First-principles data

We ran r2SCAN+rVV10 on orthorhombic MoWTe₄ in Cmm2 and found that its effective hole mass for density of states calculations is 2.2 m_e, its effective valence band density of states (300 K) is 8.1e+19 per cm³ and its energy separation ΔE to the next valence band is 0.26 eV.

We ran r2SCAN+rVV10 on orthorhombic CsH₂I in Pmmn and found that its V/N is 30.1 A^3/atom.